Computed values

Task: estimate the LDA result for a nanosheet of ScSbSe2Te (remark: doubtful).
Answer: ionization potential 4.85 eV

Task: estimate the PET-OMat-S (machine-learned potential) result for ZrSnSe2S2 in Cmmm ((1+1) SL).
Answer: V/N 25.6 Å³/atom